First-principles data

Formula & Space group & Theory & Result \\
\hline
monoclinic CoW(PO4)2 & P21/m, No. 11 & r2SCAN+U & electron DOS effective mass 5.0 m0; effective density of states in the conduction band at 300 K 2.8e+20 cm⁻³; energy offset of the next same-spin conduction band 0.92 eV; effective hole mass 7.4 m0; density-of-states mass m_d* for holes 6.4 m0; N_V (300 K) 4.1e+20 cm⁻³ \\
LiTlHg2S4 & I-42m & r2SCAN+rVV10 & electron DOS effective mass 0.13 m0; effective density of states in the conduction band at 300 K 1.2e+18 cm⁻³; energy separation between the two lowest conduction bands 2.17 eV; effective hole mass 0.79 m0; density-of-states mass m_d* for holes 1.5 m0; N_V (300 K) 4.5e+19 cm⁻³ \\
hexagonal Na3Sr3AlAs4 & P63mc, No. 186 & r2SCAN+rVV10 & electron DOS effective mass 0.24 m0; effective density of states in the conduction band at 300 K 3e+18 cm⁻³; energy separation between the two lowest conduction bands 0.72 eV; effective hole mass 0.61 m0; density-of-states mass m_d* for holes 0.75 m0; N_V (300 K) 1.6e+19 cm⁻³ \\
cubic Sr2YTaO6 & Fm-3m, No. 225 & r2SCAN & electron DOS effective mass 2.0 m0; effective density of states in the conduction band at 300 K 7.1e+19 cm⁻³; energy separation between the two lowest conduction bands 0.00 eV; effective hole mass 2.1 m0; density-of-states mass m_d* for holes 6.2 m0; N_V (300 K) 3.9e+20 cm⁻³ \\
tetragonal LiTlS2 & I-42d, No. 122 & r2SCAN & electron DOS effective mass 0.31 m0; effective density of states in the conduction band at 300 K 4.3e+18 cm⁻³; energy separation between the two lowest conduction bands 1.33 eV; effective hole mass 1.1 m0; density-of-states mass m_d* for holes 2.1 m0; N_V (300 K) 7.5e+19 cm⁻³ \\
monoclinic K2Pu2ZrSe6 & C2/m, No. 12 & r2SCAN+rVV10 & electron DOS effective mass 3.1 m0; effective density of states in the conduction band at 300 K 1.4e+20 cm⁻³; energy offset of the next same-spin conduction band 0.03 eV; separation between the spin-up and spin-down conduction band minima 0.47 eV; effective hole mass 0.62 m0; density-of-states mass m_d* for holes 0.73 m0 \\
monoclinic MgB2S4 & P21/c, No. 14 & r2SCAN & electron DOS effective mass 2.8 m0; effective density of states in the conduction band at 300 K 1.2e+20 cm⁻³; energy separation between the two lowest conduction bands 0.00 eV; effective hole mass 1.5 m0; density-of-states mass m_d* for holes 2.7 m0; N_V (300 K) 1.1e+20 cm⁻³ \\
KGaAsH & P3m1 & r2SCAN & electron DOS effective mass 0.14 m0; effective density of states in the conduction band at 300 K 1.3e+18 cm⁻³; energy separation between the two lowest conduction bands 2.55 eV; effective hole mass 0.50 m0; density-of-states mass m_d* for holes 1.8 m0; N_V (300 K) 6e+19 cm⁻³ \\
monoclinic C9H11N3O2 & Cc, No. 9 & r2SCAN+rVV10 & electron DOS effective mass 15 m0; effective density of states in the conduction band at 300 K 1.5e+21 cm⁻³; energy separation between the two lowest conduction bands 0.00 eV; effective hole mass 17 m0; density-of-states mass m_d* for holes 14 m0; N_V (300 K) 1.4e+21 cm⁻³ \\
monoclinic Fr2Np2O7 & C2/m, No. 12 & r2SCAN & electron DOS effective mass 7.1 m0; effective density of states in the conduction band at 300 K 4.7e+20 cm⁻³; energy offset of the next same-spin conduction band 0.12 eV; effective hole mass 22 m0; density-of-states mass m_d* for holes 19 m0; N_V (300 K) 2.1e+21 cm⁻³ \\
monoclinic Sm3BiO3 & C2/m, No. 12 & r2SCAN & electron DOS effective mass 3.0 m0; effective density of states in the conduction band at 300 K 1.3e+20 cm⁻³; energy separation between the two lowest conduction bands 0.21 eV; effective hole mass 0.29 m0; density-of-states mass m_d* for holes 1.3 m0; N_V (300 K) 3.9e+19 cm⁻³ \\
TlAl3(BO3)4 & R32 & r2SCAN & electron DOS effective mass 0.54 m0; effective density of states in the conduction band at 300 K 9.9e+18 cm⁻³; effective hole mass 8.2 m0; density-of-states mass m_d* for holes 24 m0; N_V (300 K) 3e+21 cm⁻³; energy separation between the two highest valence bands 0.15 eV \\
triclinic C14H17NO6S & P-1, No. 2 & r2SCAN+rVV10 & electron DOS effective mass 4.5 m0; effective density of states in the conduction band at 300 K 2.4e+20 cm⁻³; energy separation between the two lowest conduction bands 0.35 eV; density-of-states mass m_d* for holes 15 m0; N_V (300 K) 1.5e+21 cm⁻³; energy separation between the two highest valence bands 0.02 eV \\
monoclinic Cs2PaI4Cl2 & C2/m, No. 12 & r2SCAN+rVV10 & electron DOS effective mass 9.5 m0; effective density of states in the conduction band at 300 K 7.4e+20 cm⁻³; energy offset of the next same-spin conduction band 0.00 eV; separation between the spin-up and spin-down conduction band minima 0.50 eV; density-of-states mass m_d* for holes 19 m0; N_V (300 K) 2.1e+21 cm⁻³ \\
cubic KSrIrH6 & F-43m, No. 216 & r2SCAN & electron DOS effective mass 1.3 m0; effective density of states in the conduction band at 300 K 3.6e+19 cm⁻³; energy separation between the two lowest conduction bands 2.19 eV; energy separation between the two highest valence bands 0.00 eV \\
tetragonal Rb2AuF5 & P4/mmm, No. 123 & r2SCAN & electron DOS effective mass 5.1 m0; effective density of states in the conduction band at 300 K 2.9e+20 cm⁻³; energy separation between the two lowest conduction bands 4.30 eV; effective hole mass 1.1 m0; density-of-states mass m_d* for holes 5.1 m0; N_V (300 K) 2.9e+20 cm⁻³ \\